Calculated properties

amorphous SiO2 with 4.1 OH per nm², carrying the product of O-H* + Ru(EtCp)(dmpd) → O-Ru(EtCp)* + Hdmpd, reaction Ru(EtCp)* + H2 → RuH(EtCp)* + H* (with that H on an atom that held the fragment), 1.45 nm² surface unit cell
functional: r²SCAN+rVV10
remark: one patch of a glass that a learned potential made; the precursor's own reaction is doubtful; the reference surface isn't in its lowest form; the reference surface relaxed to a lower form; the slab has a lower form
H-O distance at the transition state (a bond that the reaction forms): 1.18 Å
Ru-H distance at the transition state (a bond that the reaction forms): 1.73 Å
H-H distance at the transition state (a bond that the reaction breaks): 1.13 Å
lower bound on the transition state's imaginary frequency: 702 cm-1

amorphous HfO₂ surface with an OH density of 6.7 nm⁻², reaction C2H5O* + H2O → EtOH + OH* at a full inhibitor layer of ethanol (bound by EtOH + OH* → C2H5O* + H2O; 5.9 per nm²), 1.19 nm² surface unit cell
functional: r²SCAN+rVV10
remark: one patch of a glass that a learned potential made; the reference surface relaxed to a lower form
H-O distance at the transition state (a bond that the reaction forms): 1.15 Å
O-Hf distance at the transition state (a bond that the reaction forms): 2.22 Å
O-H distance at the transition state (a bond that the reaction breaks): 1.29 Å
O-Hf distance at the transition state (a bond that the reaction breaks): 2.21 Å
lower bound on the transition state's imaginary frequency: 707 cm-1
zero-point correction to the transition-state energy (relative to the separated reactants): 0.00 eV